First-principles data

MgYLu in C2
functional: r2SCAN+rVV10
remark: doubtful: it includes the strain energy of another functional's geometry
energy relative to the composition-weighted average of MgY2 and MgLu2 in their R32 forms: 12.36 meV per atom